gaseous AsH2(OEt), name: ethoxyarsine; CCSD(T)//ωB97X-D3(BJ) (remark: not checked against measurements); vertical IP: 10.16 eV; adiabatic ionization potential: 9.09 eV
gaseous Rh(thd)(CO)2, name: dicarbonyl(2,2,6,6-tetramethyl-3,5-heptanedionato)rhodium; PBE0-D3(BJ)//ωB97X-D3(BJ) (remark: not checked against measurements); vertical IP: 8.08 eV; adiabatic ionization potential: 7.89 eV; EA_adiab: 0.69 eV; anion VDE: 1.85 eV
gaseous Ru(C2H4)(CO)4, name: tetracarbonyl(ethylene)ruthenium; B2GP-PLYP-D3(BJ)//ωB97X-D3(BJ) (remark: not checked against measurements); vertical IP: 8.61 eV; adiabatic ionization potential: 7.74 eV; EA_adiab: 0.59 eV; anion VDE: 1.72 eV
gaseous NiH(dmap), name: (1-dimethylamino-2-propoxo)hydridonickel; PBE0-D3(BJ)//ωB97X-D3(BJ) (remark: not checked against measurements); vertical IP: 8.26 eV; adiabatic ionization potential: 7.85 eV; vertical EA: 0.42 eV; EA_adiab: 0.77 eV; anion VDE: 0.94 eV